DFT results

Crystal & Symmetry & Functional & Density [g/cm³] & Mean distance to the nearest neighbour [Å] & Lattice constant a [Å] & Lattice constant c [Å] & Mean distance from the V site to its 6 nearest neighbours [Å] \\
\hline
tetragonal N₄V₃Zr & I4/mmm, #139 & r2SCAN & 6.487 & 2.080 & 4.271 & 8.422 & 2.117 \\